{"compound": "ZrCd", "space_group": "P4/nmm", "system": "(110) surface, 8.7 Å film", "method": "DFT (PBEsol)", "work function Φ [eV]": 3.80}